Formula & Space group & System & Theory & Remark & Result \\
\hline
gamma-TiCu & - & under biaxial strain of -3% in the (110) plane & SevenNet-l3i5 (machine-learned potential) & - & strain energy 20.68 meV per atom; direction-averaged in-plane stress σ$_{ip}$ (positive for tension) -7.981 GPa \\
tetragonal intermetallic Ca$_{2}$AgCd & No. 123 & - & HSE06 & - & computed band-gap energy 0.00 eV \\
orthorhombic intermetallic Ba$_{2}$IrCu & No. 38 & - & LDA & - & volume per atom 26.6 Å3/atom \\
ZnIn2S2Se2 & C2 & - & HSE06 & - & volume per atom 26.2 Å3/atom \\
tetragonal barium palladium silver carbide Ba$_{2}$PdAgC & No. 123 & - & PBEsol & - & ab-plane ρ × λ 28.59 10⁻¹⁶ Ω m²; ρ × λ parallel to the c axis 11.07 10⁻¹⁶ Ω m²; Poisson's ratio (Voigt–Reuss–Hill average) 0.302; longitudinal sound speed in the polycrystalline material 3.663 km/s; polycrystalline transverse sound velocity 1.952 km/s; Debye temperature derived from elastic moduli 219.1 K \\
orthorhombic N$_{2}$O (nitrous oxide) & No. 62 & under 4 GPa & PBEsol+D3(BJ) & - & volume per atom 11.7 Å3/atom \\
orthorhombic CuGe$_{2}$Sb$_{3}$ & No. 44 & - & PET-MAD-S 1.6 (machine-learned potential) & metallic, and in good metals electrons carry most of the heat; the lattice part leaves out scattering by electrons, so may be too high & lowest optical-branch frequency at the BZ center (negative for an imaginary mode) 55.63 cm-1; orientation-averaged phonon thermal conductivity at 300 K 13.01 W m-1 K-1; mean phonon thermal conductivity κ$_{ph}$ at 300 K, excluding phonon-isotope scattering 13.27 W m-1 K-1 \\
arsenopyrite-type FeAsTe & - & uniaxial strain ∥ [010]: -1% & HISS & - & lowest optical-branch frequency at the BZ center (negative for an imaginary mode) 111.0 cm-1 \\
hexagonal intermetallic MoPd$_{5}$ & No. 189 & - & AM05 & - & DOS within ~0.2 eV of E$_{F}$ 0.992 states/eV per atom \\
cubic intermetallic TiPd$_{7}$ & No. 225 & ε$_{biax}$ = +3% in the (001) plane, all other strains zero & HISS & - & DOS within ~0.2 eV of E$_{F}$ 0.491 states/eV per atom; strain energy 30.44 meV per atom; direction-averaged in-plane stress σ$_{ip}$ (positive for tension) 10.09 GPa \\
Zr2CSb & P63/mmc & - & SevenNet-l3i5 (machine-learned potential) & - & bulk modulus B$_{0}$ 137 GPa \\
MgHg2Te3 & Cmc21 & - & CAM-B3LYP & - & computed direct gap E$_{g}$,dir 3.390 eV; Hill-averaged shear modulus G$_{H}$ 16.78 GPa; Hill Young's modulus E$_{H}$ 44.27 GPa; Poisson's ratio (Voigt–Reuss–Hill average) 0.319; longitudinal sound speed in the polycrystalline material 3.142 km/s; polycrystalline transverse sound velocity 1.618 km/s \\
tetragonal strontium calcium tin oxide Sr$_{5}$CaSn$_{2}$O$_{2}$ & No. 139 & - & vdW-DF2 & - & bulk modulus B$_{0}$ 44 GPa \\
ScAlN2 & R-3m & - & PBEsol on HSE06 bands + spin-orbit coupling & - & electron mobility averaged over all directions at 300 K 529.1 cm²/Vs; electron mobility perpendicular to the c axis at 300 K 519.5 cm²/Vs; electron mobility along the c axis at 300 K 548.3 cm²/Vs; 300 K hole mobility μ$_{p}$, avg. over crystal directions 353.3 cm²/Vs; 300 K ab-plane hole mobility μ$_{h}$ 197.7 cm²/Vs; hole mobility along the c axis at 300 K 664.4 cm²/Vs \\
rhombohedral Ga$_{2}$Al$_{3}$As$_{2}$Sb$_{3}$ & No. 160 & under 1.5 GPa & PET-OMAD-S+D3(BJ) (machine-learned potential) & - & volume per atom 24.9 Å3/atom \\
rhombohedral Sn$_{2}$GeSi$_{2}$ & No. 166 & ε$_{biax}$ = +1.6% in the (0001) plane, all other strains zero & PBEsol & - & DOS within ~0.2 eV of E$_{F}$ 0.128 states/eV per atom; strain energy 5.520 meV per atom; direction-averaged in-plane stress σ$_{ip}$ (positive for tension) 2.044 GPa \\
orthorhombic CdB$_{2}$O$_{4}$ (cadmium metaborate) & No. 66 & uniaxial strain ∥ [100]: +0.8% & PBEsol & - & static k value 11.2 \\
monoclinic Cu$_{4}$SnSiS$_{6}$ & No. 8 & under biaxial strain of -2.4% in the (001) plane & LDA & - & strain energy 11.00 meV per atom; direction-averaged in-plane stress σ$_{ip}$ (positive for tension) -4.192 GPa \\
tetragonal intermetallic Sc$_{3}$Pd$_{2}$Au & No. 123 & - & MACE-MPA-0 (machine-learned potential) & - & lowest optical-branch frequency at the BZ center (negative for an imaginary mode) 55.14 cm-1 \\
trigonal intermetallic Ru$_{3}$CuAl$_{2}$ & No. 156 & - & r²SCAN & - & ρ × λ parallel to the c axis 15.08 10⁻¹⁶ Ω m² \\
ZrNi6Al & P4/mmm & -1.5% biaxial strain in the (110) plane & r²SCAN & - & a-axis lattice constant 3.661 Å; c 6.966 Å; crystal density 8.370 g/cm³; average nearest-neighbor distance 2.475 Å; shortest Ni–neighbor distance in the first coordination shell 2.450 Å; maximum distance from Ni to its first-shell neighbors 2.625 Å \\
In4GaP4As & Imm2 & - & r²SCAN+SOC & - & computed band-gap energy 0.84 eV \\
trigonal intermetallic Pt$_{3}$CuAl$_{2}$ & No. 156 & ε$_{biax}$ = +3.6% in the (0001) plane, all other strains zero & r²SCAN & - & DOS within ~0.2 eV of E$_{F}$ 0.480 states/eV per atom; strain energy 39.55 meV per atom; direction-averaged in-plane stress σ$_{ip}$ (positive for tension) 10.77 GPa \\
tetragonal barium lutetium oxide Ba$_{3}$Lu$_{2}$O$_{7}$ & No. 139 & under biaxial strain of -1% in the (110) plane & PBEsol & - & lowest optical-branch frequency at the BZ center (negative for an imaginary mode) 48.69 cm-1 \\
trigonal ZrMoSe$_{3}$Te & No. 156 & under biaxial strain of +1% in the (0001) plane & OFR2 & - & DOS within ~0.2 eV of E$_{F}$ 0.337 states/eV per atom \\
hexagonal ruthenium zinc germanide RuZn$_{2}$Ge & No. 194 & - & SevenNet-l3i5 (machine-learned potential) & doubtful: it relaxed to a cell whose proportions differ from the given one's by over 8% & formation energy per atom -0.14 eV per atom \\
tetragonal sodium gold hydride Na$_{2}$AuH$_{5}$ & No. 107 & - & HSE06 & - & computed band-gap energy 1.77 eV \\
tetragonal Na$_{2}$GeN$_{2}$ & No. 139 & under biaxial strain of +1.5% in the (100) plane & HSE06 & without LO-TO splitting & highest phonon wavenumber at q = 0 (without LO–TO splitting) 981 cm-1 \\
tetragonal intermetallic Ag$_{2}$Au & No. 139 & under biaxial strain of +1% in the (001) plane & HSE06 & - & DOS within ~0.2 eV of E$_{F}$ 0.205 states/eV per atom; mean magnitude of the group velocity on the Fermi surface 13.87 10⁵ m/s; strain energy 1.121 meV per atom; direction-averaged in-plane stress σ$_{ip}$ (positive for tension) 1.101 GPa \\
rhombohedral intermetallic W$_{3}$Mo$_{3}$Al$_{2}$ & No. 155 & - & PBEsol & - & bulk modulus B$_{0}$ 254 GPa \\
trigonal RaAs$_{2}$O$_{6}$ & No. 162 & - & TASK & - & m$_{e}$* 0.54 m_e \\
YLa2Al2 & Cmmm & - & HSE06 & doubtful: it includes the strain energy of another functional's geometry & formation energy per atom -0.31 eV per atom \\